{"formula": "V2NiPt3", "sg": "No. 65", "xc": "r2SCAN meta-GGA", "computed band gap [eV]": 0.0}
{"formula": "YPdCu", "sg": "No. 12", "xc": "r2SCAN meta-GGA", "computed band gap [eV]": 0.0}
{"formula": "PbGa4S7", "sg": "Pc", "xc": "r2SCAN meta-GGA", "computed band gap [eV]": 3.0, "lab value": "PbGa4S7 (phase not stated): band gap = 3.08 eV"}
{"formula": "La2MgAu4Si3", "sg": "No. 115", "xc": "HSE06 hybrid DFT", "computed band gap [eV]": 0.0}
{"formula": "SrCeNi2Ge4", "sg": "Amm2", "xc": "r2SCAN meta-GGA", "computed band gap [eV]": 0.0}
{"formula": "Fr5Am2S4ICl8", "sg": "No. 71", "xc": "r²SCAN+rVV10", "computed band gap [eV]": 0.6}
{"formula": "La6Se5S", "sg": "No. 12", "xc": "HSE06 hybrid DFT", "computed band gap [eV]": 0.0}
{"formula": "Y3Ir2PtIn2Sn", "sg": "No. 38", "xc": "r2SCAN meta-GGA", "computed band gap [eV]": 0.0}